Compound & Case & Theory & Remark & Quadrupole coupling constant e²qQ/h of ⁷⁵As [MHz] \\
\hline
GaAs & Si_Ga–V_Ga complex, charge 0, spin 1, about C1 symmetry, nucleus: As with 3 Ga at 2.43 to 2.46 Å, 3.66 Å from the atom with the most spin & r2SCAN on HSE06 geometries & the ground state is unsure; rough, as it's sensitive to the k-mesh & -37.9 \\